First-principles data

compound & system & theory & remark & result \\
\hline
interface-adjacent O vacancy for o-HfO2(100) on a-Al2O3 & 5.8 Å into orthorhombic HfO2 from interface 2, site bonded to 3 Hf & DFT-HSE06 & one site in one model; a metastable level; this method missed its lab check & defect level (-1/-2) above E_V of a-Al2O3 4.78 eV; E_C − E_t (-1/-2, a-Al2O3) 0.65 eV \\
As-site vacancy near the interface of Al2O3 atop As-terminated GaAs(001) & 6.5 Å into the GaAs from interface 1, the upper As-terminated (001) face of GaAs against Al2O3, at a site bonded to 4 Ga & DFT-HSE06 & one site in one model; a metastable level; this method missed its lab check & defect level (+1/0) above E_V of a-Al2O3 4.69 eV; E_C − E_t (+1/0, a-Al2O3) 0.74 eV \\
interstitial O near the interface of amorphous Al2O3 on amorphous SiO2 & 0.3 Å into the amorphous SiO2 from interface 2, bonded to 1 Al + 1 O + 1 Si at charge 0, bonded to 3 Al at charge -2 & HISS & one site in one model; its depth differs with its charge; the same calculation in HSE06 missed its lab check & defect level (0/-2) above E_V of a-Al2O3 2.49 eV \\